Simulation summary

SiCl adsorbed on Mo(110) precovered with 16.9 Si per nm², 1.12 nm² cell | RPBE//rev-vdW-DF2 (remark: the same calculation in rev-vdW-DF2 missed its lab check on clean surfaces; the surface itself rearranges; an adsorbed state may be short-lived) | change in adsorption energy from the clean surface (positive if weaker) 1.36 eV
H2 adsorbed on Ru(0001) precovered with 1.3 PhEt per nm², 1.59 nm² cell, PhEt: ethylbenzene | optB88-vdW//rev-vdW-DF2 (remark: the same calculation in rev-vdW-DF2 missed its lab check on clean surfaces; it may split as it lands; the clean surface's cell may differ in width) | change in adsorption energy from the clean surface (positive if weaker) 0.04 eV
CH3OH adsorbed on Ir(111) precovered with 1.9 (EtCp) per nm², 1.61 nm² cell | RPBE//rev-vdW-DF2 (remark: the same calculation in rev-vdW-DF2 missed its lab check on clean surfaces; the clean surface's cell may differ in width; it binds differently on the clean surface) | change in adsorption energy from the clean surface (positive if weaker) 0.22 eV
Ni(iPr-amd)2 adsorbed on Al/Ni-terminated NiAl(110) precovered with 12.2 Al per nm², 1.64 nm² cell, iPr-amd: N,N'-diisopropylacetamidinate | rev-vdW-DF2 (remark: this method missed its lab check on clean surfaces; it binds differently on the clean surface) | change in adsorption energy from the clean surface (positive if weaker) 0.21 eV